DFT results

[PBEsol] TaPt (space group Pmma): average vF = 3.956 10⁵ m/s, GH = 119.6 GPa, Hill-averaged Young's modulus = 312.6 GPa, ν_VRH = 0.307, aggregate compressional wave velocity VP = 4.681 km s⁻¹, transverse sound velocity vt of the polycrystalline aggregate = 2.472 km s⁻¹